{"compound": "Sb4SeSTe4", "space_group": "No. 6", "method": "GGA-PBE", "bulk modulus B0 [GPa]": 13}
{"compound": "SnSi2Ge3", "space_group": "No. 44", "method": "GGA-PBEsol", "wavenumber of the lowest-lying optical phonon at the Brillouin zone centre (negative if imaginary) [1/cm]": 61.48}
{"compound": "Nb2Ta2AsP3", "space_group": "No. 5", "system": "substitutional Hf on the Nb site (Hf_Nb) (site 1 of 2), dopant: Hf, 25%", "method": "vdW-DF-cx", "remark": "doubtful", "mean density of states in a window of roughly ±0.4 eV centred on EF [states/eV per atom]": 0.319}
{"compound": "In3P2As", "space_group": "No. 156", "system": "(11-20) surface, 10.5 Å thick layer", "method": "HSE03", "electron affinity [eV]": 3.97}